First-principles data

r2SCANh predicts that monoclinic NaGdTiGeO6 [No. 7] has a calculated band gap of 4.43 eV.
HSE gives cubic Cs2NaAlF6 [No. 225] a calculated band gap of 9.04 eV.